Simulation summary

At the Boltzmann equation in r²SCAN, with S's mass set to 79 level, HgBeS<sub>2</sub> in I-42d, No. 122 (temperature: 300, mass of: S, mass: 79.0) shows an average lattice thermal conductivity at 300 K (BTE, r2SCAN) with the atomic mass of one element changed of 1.84 W/(m·K), a phonon thermal conductivity κ<sub>ph</sub> in the highest-κ direction at 300 K, from the Boltzmann equation with r2SCAN and a modified mass for one element of 1.97 W/(m·K), a r2SCAN BTE phonon thermal conductivity κ<sub>ph</sub> in the direction of poorest heat conduction at 300 K, with one element assigned a different mass of 1.59 W/(m·K), a r2SCAN-BTE phonon thermal conductivity anisotropy factor (highest/lowest direction) at 300 K after changing the atomic mass of one element of 1.24, a direction-averaged κ<sub>L</sub> at 300 K without isotope scattering (r2SCAN phonon BTE, modified atomic mass for one element) of 1.85 W/(m·K) and a r²SCAN BTE mode-averaged phonon linewidth normalized by frequency at 300 K with mass substitution on one element of 3.00 %.
According to Boltzmann equation in r²SCAN, with Cr's mass set to 101.1, Y<sub>3</sub>CrO<sub>6</sub> in R-3, No. 148 (temperature: 300, grain: 20, mass of: Cr, mass: 101.1) (remark: without scattering by spins) has an average lattice thermal conductivity at 300 K (BTE, r2SCAN) with the atomic mass of one element changed of 13.85 W/(m·K), a phonon thermal conductivity κ<sub>ph</sub> in the highest-κ direction at 300 K, from the Boltzmann equation with r2SCAN and a modified mass for one element of 14.76 W/(m·K), a r2SCAN BTE phonon thermal conductivity κ<sub>ph</sub> in the direction of poorest heat conduction at 300 K, with one element assigned a different mass of 12.05 W/(m·K), a r2SCAN-BTE phonon thermal conductivity anisotropy factor (highest/lowest direction) at 300 K after changing the atomic mass of one element of 1.22, a direction-averaged κ<sub>L</sub> at 300 K without isotope scattering (r2SCAN phonon BTE, modified atomic mass for one element) of 13.88 W/(m·K) and a lattice thermal conductivity along the a axis at 300 K from the Boltzmann transport equation in r2SCAN with the atomic mass of one element changed of 14.76 W/(m·K).
At the Boltzmann equation in r²SCAN+rVV10, with Mg's mass set to 65.4 level, Mg<sub>2</sub>Cd<sub>2</sub>TeSe<sub>3</sub> in C2, No. 5 (temperature: 300, mass of: Mg, mass: 65.4) shows an average lattice thermal conductivity at 300 K (BTE, r2SCAN) with the atomic mass of one element changed of 4.45 W/(m·K), a phonon thermal conductivity κ<sub>ph</sub> in the highest-κ direction at 300 K, from the Boltzmann equation with r2SCAN and a modified mass for one element of 4.70 W/(m·K), a r2SCAN BTE phonon thermal conductivity κ<sub>ph</sub> in the direction of poorest heat conduction at 300 K, with one element assigned a different mass of 4.31 W/(m·K), a r2SCAN-BTE phonon thermal conductivity anisotropy factor (highest/lowest direction) at 300 K after changing the atomic mass of one element of 1.09, a direction-averaged κ<sub>L</sub> at 300 K without isotope scattering (r2SCAN phonon BTE, modified atomic mass for one element) of 4.52 W/(m·K) and a r²SCAN BTE mode-averaged phonon linewidth normalized by frequency at 300 K with mass substitution on one element of 1.69 %.
According to Boltzmann equation in r²SCAN, with Ta's mass set to 32, wolframite-type scandium orthotantalate in P2/c, No. 13 (temperature: 300, mass of: Ta, mass: 32.0) has an average lattice thermal conductivity at 300 K (BTE, r2SCAN) with the atomic mass of one element changed of 11.31 W/(m·K), a phonon thermal conductivity κ<sub>ph</sub> in the highest-κ direction at 300 K, from the Boltzmann equation with r2SCAN and a modified mass for one element of 13.73 W/(m·K), a r2SCAN BTE phonon thermal conductivity κ<sub>ph</sub> in the direction of poorest heat conduction at 300 K, with one element assigned a different mass of 8.72 W/(m·K), a r2SCAN-BTE phonon thermal conductivity anisotropy factor (highest/lowest direction) at 300 K after changing the atomic mass of one element of 1.58, a direction-averaged κ<sub>L</sub> at 300 K without isotope scattering (r2SCAN phonon BTE, modified atomic mass for one element) of 11.32 W/(m·K) and a r²SCAN BTE mode-averaged phonon linewidth normalized by frequency at 300 K with mass substitution on one element of 1.39 %.
According to Boltzmann equation in r²SCAN+rVV10, with S's mass set to 79, Hg<sub>2</sub>CdTe<sub>2</sub>S in Cmc2<sub>1</sub>, No. 36 (temperature: 300, mass of: S, mass: 79.0) has an average lattice thermal conductivity at 300 K (BTE, r2SCAN) with the atomic mass of one element changed of 0.46 W/(m·K), a phonon thermal conductivity κ<sub>ph</sub> in the highest-κ direction at 300 K, from the Boltzmann equation with r2SCAN and a modified mass for one element of 0.53 W/(m·K), a r2SCAN BTE phonon thermal conductivity κ<sub>ph</sub> in the direction of poorest heat conduction at 300 K, with one element assigned a different mass of 0.41 W/(m·K), a r2SCAN-BTE phonon thermal conductivity anisotropy factor (highest/lowest direction) at 300 K after changing the atomic mass of one element of 1.27, a direction-averaged κ<sub>L</sub> at 300 K without isotope scattering (r2SCAN phonon BTE, modified atomic mass for one element) of 0.46 W/(m·K) and a r²SCAN BTE mode-averaged phonon linewidth normalized by frequency at 300 K with mass substitution on one element of 7.80 %.
At the Boltzmann equation in r²SCAN, with Ag's mass set to 63.5 level, AgInS2 in P-4m2 (temperature: 300, mass of: Ag, mass: 63.5) shows an average lattice thermal conductivity at 300 K (BTE, r2SCAN) with the atomic mass of one element changed of 1.68 W/(m·K), a phonon thermal conductivity κ<sub>ph</sub> in the highest-κ direction at 300 K, from the Boltzmann equation with r2SCAN and a modified mass for one element of 1.91 W/(m·K), a r2SCAN BTE phonon thermal conductivity κ<sub>ph</sub> in the direction of poorest heat conduction at 300 K, with one element assigned a different mass of 1.22 W/(m·K), a r2SCAN-BTE phonon thermal conductivity anisotropy factor (highest/lowest direction) at 300 K after changing the atomic mass of one element of 1.56, a direction-averaged κ<sub>L</sub> at 300 K without isotope scattering (r2SCAN phonon BTE, modified atomic mass for one element) of 1.69 W/(m·K) and a r²SCAN BTE mode-averaged phonon linewidth normalized by frequency at 300 K with mass substitution on one element of 4.23 %.
At the Boltzmann equation in r²SCAN, with Ag's mass set to 65.4 level, AgZn2AlTe4 in I-42m (temperature: 300, mass of: Ag, mass: 65.4) shows an average lattice thermal conductivity at 300 K (BTE, r2SCAN) with the atomic mass of one element changed of 5.96 W/(m·K), a phonon thermal conductivity κ<sub>ph</sub> in the highest-κ direction at 300 K, from the Boltzmann equation with r2SCAN and a modified mass for one element of 6.07 W/(m·K), a r2SCAN BTE phonon thermal conductivity κ<sub>ph</sub> in the direction of poorest heat conduction at 300 K, with one element assigned a different mass of 5.72 W/(m·K), a r2SCAN-BTE phonon thermal conductivity anisotropy factor (highest/lowest direction) at 300 K after changing the atomic mass of one element of 1.06, a direction-averaged κ<sub>L</sub> at 300 K without isotope scattering (r2SCAN phonon BTE, modified atomic mass for one element) of 6.05 W/(m·K) and a r²SCAN BTE mode-averaged phonon linewidth normalized by frequency at 300 K with mass substitution on one element of 1.27 %.
According to Boltzmann equation in r²SCAN+rVV10, with Mg's mass set to 112, AgMg<sub>2</sub>InS<sub>4</sub> in Cm, No. 8 (temperature: 300, mass of: Mg, mass: 112.0) has an average lattice thermal conductivity at 300 K (BTE, r2SCAN) with the atomic mass of one element changed of 1.26 W/(m·K), a phonon thermal conductivity κ<sub>ph</sub> in the highest-κ direction at 300 K, from the Boltzmann equation with r2SCAN and a modified mass for one element of 1.73 W/(m·K), a r2SCAN BTE phonon thermal conductivity κ<sub>ph</sub> in the direction of poorest heat conduction at 300 K, with one element assigned a different mass of 1.00 W/(m·K), a r2SCAN-BTE phonon thermal conductivity anisotropy factor (highest/lowest direction) at 300 K after changing the atomic mass of one element of 1.74, a direction-averaged κ<sub>L</sub> at 300 K without isotope scattering (r2SCAN phonon BTE, modified atomic mass for one element) of 1.29 W/(m·K) and a r²SCAN BTE mode-averaged phonon linewidth normalized by frequency at 300 K with mass substitution on one element of 3.03 %.